Computed values

With PBEsol, we obtain for As1 Cu1 Sr1 (P6_3/mmc) a cell volume per atom of 21.7 Å3/atom.